{"compound": "the aqueous cleavage of the Si-Si bond of SiH(GeH3)2-SiH3 (a cluster model of SiGe) by HF", "system": "3 further explicit waters, etchant at 1 mol/L, direct path with no adduct", "method": "ωB97M-V/SMD//B3LYP-D4", "remark": "this method missed its lab check; the change with temperature is unreliable", "Gibbs energy of activation at 80 °C taken as the largest increase from the reactants or any preceding minimum [kJ/mol]": 127.5, "decadic logarithm of the Eyring–Polanyi rate per bond in s⁻¹ at 80 °C with etchant at 1 mol dm⁻³": -6.0}
{"compound": "the aqueous cleavage of the Ge-H bond of GeH(GeH3)2-H (a cluster model of germanium) by water", "system": "3 further explicit waters, in pure water, direct path with no adduct", "method": "ωB97M-V/SMD//B3LYP-D4", "remark": "this method missed its lab check; the change with temperature is unreliable; ωB97M-V's barriers for Ge and SiGe are far above those from measured etch rates", "Gibbs energy of activation at 80 °C taken as the largest increase from the reactants or any preceding minimum [kJ/mol]": 198.7, "per-bond log10 TST rate (rate in s⁻¹) in water alone at T = 80 °C": -16.5, "Gibbs energy of activation at 160 °C taken as the largest increase from the reactants or any preceding minimum [kJ/mol]": 212.7, "per-bond log10 TST rate (rate in s⁻¹) in water alone at T = 160 °C": -12.7}